DFT results

cubic ZnTa$_{2}$N$_{4}$ (Fd-3m) by r2SCAN meta-GGA -> modulus of rigidity (G) 128 GPa, tensile modulus 322 GPa
ZrGe (Fm-3m) by DFT (PBEsol) -> formation energy per atom -0.81 eV per atom
TaVO4 (I41md) by r2SCAN meta-GGA -> average volume per atom 11.0 Å³/atom
triclinic (NH$_{4}$)$_{2}$Cd(NH$_{3}$)$_{2}$(C$_{2}$O$_{4}$)Cl$_{2}$ (P-1) by r2SCAN+rVV10 -> formation energy per atom -0.78 eV per atom